DFT results

We ran LAK on r2SCAN geometries on a Zn atom (neighbours O at 1.93, 1.99, 2.02 and 2.14 Å; nearest metal Zn at 2.71 Å; 3.87 Å from the defect) at an O vacancy holding one H (charge 0; as H on metal; the missing O was bonded to 2 In and 1 Ga; nearest metals Ga at 1.7 Å, In at 2.6 Å, Ga at 2.9 Å, Zn at 3.2 Å and Ga at 3.5 Å) in reduced-density amorphous InGaZnO4 (ρ = 5.53 g cm⁻³) (remark: a learned potential made the glass; it may ionize in a larger cell; this form is never the stable one in HSE06) and found that its atomic s spin population ρs in the PAW sphere is 0.005 electrons, its p-orbital spin population in the atom's PAW sphere is 0.001 electrons and its atomic d spin population ρd within the PAW radius is 0.003 electrons.

When an O atom (neighbours Ga at 1.91 Å (which has 4 O), Zn at 2.02 Å (3 O), Zn at 2.04 Å (4 O), Zn at 2.10 Å (4 O); 3.43 Å from the defect) at an O vacancy (charge +1; the missing O was bonded to 1 Ga and 2 Zn; nearest metals Zn at 1.7 Å, Zn at 1.8 Å, Ga at 2.5 Å, Zn at 2.7 Å and Zn at 2.8 Å) in amorphous gallium zinc oxide with an atomic Ga:Zn ratio of 1:5 is calculated with LAK on r2SCAN geometries (remark: a learned potential made the glass; this form is never the stable one in HSE06), the atomic s spin population ρs in the PAW sphere is 0.005 electrons and the p-orbital spin population in the atom's PAW sphere is 0.046 electrons.

When a Ga atom (neighbours O at 1.90, 1.90, 1.92, 1.99 and 2.00 Å; nearest metal Ga at 2.84 Å; 3.65 Å from the defect) at an O vacancy (charge +1; the missing O was bonded to 3 Ga; nearest metals Ga at 1.7 Å, Ga at 2.1 Å, Ga at 2.4 Å, Ga at 2.6 Å and Ga at 3.3 Å) in amorphous Ga2O3 is calculated with r2SCAN (remark: a learned potential made the glass; this form is never the stable one in HSE06), the atomic s spin population ρs in the PAW sphere is 0.002 electrons, the p-orbital spin population in the atom's PAW sphere is 0.002 electrons and the atomic d spin population ρd within the PAW radius is 0.001 electrons.

We ran LAK on r2SCAN geometries on an In atom (neighbours O at 2.05, 2.11, 2.13 and 2.19 Å; nearest metal Zn at 2.73 Å; 2.05 Å from the defect) at an O vacancy (charge +1; the missing O was bonded to 2 In and 2 Zn; nearest metals Zn at 2.0 Å, In at 2.0 Å, In at 2.1 Å, Zn at 2.2 Å and Zn at 3.1 Å) in amorphous In-Ga-Zn oxide (In:Ga:Zn = 5:1:6) (remark: a learned potential made the glass; it may ionize in a larger cell; this form is never the stable one in HSE06) and found that its atomic s spin population ρs in the PAW sphere is 0.044 electrons, its p-orbital spin population in the atom's PAW sphere is 0.044 electrons and its atomic d spin population ρd within the PAW radius is 0.010 electrons.